Mn-Au-Mg compound MnAu3Mg [P2_1/m] by HISS => theoretical E_gap 0.00 eV
ZrW2Se8 [P-3m1] by GFN1-xTB (tight binding) => Hill shear modulus 17.27 GPa, VRH Young's modulus 43.97 GPa, elastic modulus C11 81.59 GPa, elastic modulus C12 42.04 GPa, elastic modulus C13 20.25 GPa
CdHgZn3Se5 [Imm2] by PBEsol => reciprocal of the direction-averaged inverse hole effective mass 0.119 m₀
CdHg4S3Te2 [Imm2] by r2SCAN => formation energy -0.26 eV atom⁻¹
oxygen [C2/m] by PBEsol+D3(BJ) => volume per atom 11.2 Å³ per atom
Al5SiTe4 [I4/m], on the lattice of Sc5SiTe4 by HSE06 => DOS within ~0.2 eV of EF 0.259 states/eV per atom
CoNi3GeSi3 [R3] by SevenNet-l3i5 (machine-learned potential) (remark: without LO-TO splitting) => highest Γ-point phonon frequency 382 cm-1
USbAs [P4/nmm] by mBEEF => DOS within ~0.2 eV of EF 2.271 states/eV per atom, spin polarisation in the vicinity of the Fermi level 82.90 %, max. atomic spin moment ms 1.684 μ_B
GeSiO4 [I41md], +1.5% biaxial strain in the (001) plane by PBEsol => volume per atom 8.8 Å³ per atom
Co-Ni-Fe compound CoNi4Fe3 [Cmm2] by r2SCAN => magnetic moment 1.60 μ_B/atom
Y-Hf-Al compound YHf2Al4 [I4/mmm], +0.8% biaxial strain in the (001) plane by BEEF-vdW (remark: doubtful: the average over energy may be far from the value at the Fermi level itself, and can even change the other way) => DOS within ~0.2 eV of EF 0.800 states/eV per atom
RbSeO2F [P2_1/m] by PBEsol (remark: doubtful) => CBM effective mass 1.07 m₀